ordered Cs<sub>0.5</sub>Rb<sub>0.5</sub>NaTiO<sub>3</sub> (Amm2) by PBEsol (remark: doubtful: the cell and its end members may not have kept one structure) => energy of mixing ΔE<sub>mix</sub> (reference states: CsNaTiO<sub>3</sub> and RbNaTiO<sub>3</sub>, both in space group Cmcm) 2.044 meV per atom